First-principles data

BiNbSb2Te6 [P1] | r2SCAN+rVV10 | maximum local moment m_max: 0.59 Bohr magnetons | saturation magnetization: 0.00 T | abs(P(EF)): 4 % | ferromagnetic stabilization energy relative to the lowest competing magnetic order: -7 meV per magnetic atom
scandium manganese phosphide ScMn3P3 [R3m, no. 160] | r2SCAN+rVV10 | maximum local moment m_max: 4.07 Bohr magnetons | saturation magnetization: 0.00 T | abs(P(EF)): 0.00 % | ferromagnetic stabilization energy relative to the lowest competing magnetic order: -197.9 meV per magnetic atom